V₆FeCo [I4/mmm] by r²SCAN -> magnetic moment per atom 0.00 Bohr magnetons per atom
La₂MnSi₂ [C2/m] by r²SCAN -> magnetic moment per atom 0.00 Bohr magnetons per atom
CeOs₂Si₂ [I4/mmm] by r²SCAN -> magnetic moment per atom 0.20 Bohr magnetons per atom
Ba₂TiVS₆ [P-3m1] by r²SCAN -> magnetic moment per atom 0.00 Bohr magnetons per atom
Fe₇Ge₃ [C2/m] by r²SCAN -> magnetic moment per atom 1.84 Bohr magnetons per atom
FeZn [P4/mmm] by r²SCAN -> magnetic moment per atom 1.26 Bohr magnetons per atom
SrMnSnBr6 [P-31c] by r²SCAN+U+rVV10 -> magnetic moment per atom 0.00 Bohr magnetons per atom
Li₂PuAu₂Sb₂ [R-3m] by r²SCAN -> magnetic moment per atom 0.00 Bohr magnetons per atom
Cr₂Pt₉Ge [P4/mmm] by r²SCAN -> magnetic moment per atom 0.52 Bohr magnetons per atom
RbCr₃O₈ [C2/m] by r²SCAN+U -> magnetic moment per atom 0.00 Bohr magnetons per atom
K₄MnU₃S₁₂ [Im-3m] by r²SCAN+rVV10 -> magnetic moment per atom 0.25 Bohr magnetons per atom
Ti2CrRu [P4/mmm] by r²SCAN -> magnetic moment per atom 0.43 Bohr magnetons per atom
Cr₄Rh₃Ir₂ [C2/m] by r²SCAN -> magnetic moment per atom 0.00 Bohr magnetons per atom
Rh₂Sn [Pnma] by r²SCAN -> magnetic moment per atom 0.11 Bohr magnetons per atom
Na2Mn2TiTe6 [C2/m] by r²SCAN+rVV10 -> magnetic moment per atom 0.74 Bohr magnetons per atom
YSc₂PuO₈ [Cmmm] by r²SCAN -> magnetic moment per atom 0.00 Bohr magnetons per atom
C₁₄H₁₂CuN₂O₈S₂ [P-1] by r²SCAN+rVV10 -> magnetic moment per atom 0.03 Bohr magnetons per atom
YAm₄O₉ [Imm2] by r²SCAN -> magnetic moment per atom 1.50 Bohr magnetons per atom
C₁₄H₉O₁₀S₂Yb [P-1] by r²SCAN+rVV10 -> magnetic moment per atom 0.00 Bohr magnetons per atom
YFeGa [C2/m] by r²SCAN -> magnetic moment per atom 0.60 Bohr magnetons per atom
RbAgInF6 [C2] by r²SCAN -> magnetic moment per atom 0.11 Bohr magnetons per atom
RbK4Np3O12 [Im-3m] by r²SCAN -> magnetic moment per atom 0.00 Bohr magnetons per atom
Rb₂Cu₂Mo₃O₁₂ [C2/c] by r²SCAN+U -> magnetic moment per atom 0.00 Bohr magnetons per atom
Cu17Mg7O24 [Pmm2] by r²SCAN+U -> magnetic moment per atom 0.02 Bohr magnetons per atom